Ta2NbRu3GeSi2 in No. 38 was studied in PET-MAD-S 1.6 (machine-learned potential) (remark: doubtful: the cell and its end members may not have kept one structure), where its energy of mixing from Ta3Ru3GeSi2 and Nb3Ru3GeSi2 in the P-62m structure equals -0.219 meV/atom.